Computed values

When the Sn_{La} defect in A-type La2O3 (charge 0, spin 1/2, about C3v symmetry, nucleus: La with 7 O at 2.35 to 2.78 Å, 6.43 Å from the atom with the most spin) is calculated with r2SCAN on HSE06 geometries (remark: this charge is never the stable one), the spin density integrated over the atom's Voronoi cell is 0.001 electrons.
We ran PBEsol on HSE06 geometries on Si on C's site next to Ti on Si's site in 4H-SiC [P63mc] (4H polytype, charge +3, spin 1/2, on the quasi-cubic site of C and the quasi-cubic site of Si, about Cs symmetry, nucleus: Si with 4 C at 1.85 to 1.92 Å, 2.81 Å from the atom with the most spin, mean of 2 alike) (remark: the ground state is unsure) and found that its spin density integrated over the atom's Voronoi cell is 0.004 electrons.
When the Os_{Ti} defect in rutile (TiO2) (charge +3, spin 1/2, about D2h symmetry, nucleus: O with 3 Ti at 1.93 to 2.00 Å, 3.5 Å from the atom with the most spin, mean of 4 alike) is calculated with r2SCAN on HSE06 geometries, the spin density integrated over the atom's Voronoi cell is 0.003 electrons.
We ran PBEsol on HSE06 geometries on the Zr_{Hf}-Y_{Hf} complex in monoclinic HfO2 (charge +1, spin 1, about C1 symmetry, nucleus: Zr with 7 O at 2.00 to 2.27 Å, part of the defect, 3.65 Å from the atom with the most spin) and found that its spin density integrated over the atom's Voronoi cell is -0.002 electrons.